Computed values

c-BN, complex of an O atom occupying a N lattice site and a B-site vacancy, charge -1, spin 1/2, about Cs symmetry, nucleus: N with 3 B at 1.51 to 1.52 Å, with the most spin by DD-PBE0 on HSE06 geometries -> ¹⁴N Fermi contact hyperfine constant 52.8 MHz, nitrogen-14 anisotropic hyperfine parameter (A∥ − a)/2 33.1 MHz, ¹⁴N nuclear quadrupole coupling constant 2.22 MHz, net spin within the atom's Voronoi cell 0.618 electrons
AlN, complex of a Si atom occupying an Al lattice site and an Al-site vacancy, charge 0, spin 1, about C1 symmetry, nucleus: N with 3 Al at 1.81 to 1.82 Å, 3.4 Å from the atom with the most spin by r²SCAN on HSE06 geometries (remark: in a test radical the isotropic part was over 25% off the all-electron value) -> ¹⁴N Fermi contact hyperfine constant 9.83 MHz, nitrogen-14 anisotropic hyperfine parameter (A∥ − a)/2 5.08 MHz
GaN, complex of an In atom occupying a Ga lattice site and a Li atom occupying a Ga lattice site, charge -1, spin 1/2, about Cs symmetry, nucleus: N with 4 Ga at 1.95 to 1.96 Å, 2.98 Å from the atom with the most spin, mean of 2 alike by DD-PBE0 on HSE06 geometries -> ¹⁴N Fermi contact hyperfine constant 3.67 MHz, nitrogen-14 anisotropic hyperfine parameter (A∥ − a)/2 2.64 MHz, ¹⁴N nuclear quadrupole coupling constant 0.23 MHz, net spin within the atom's Voronoi cell 0.046 electrons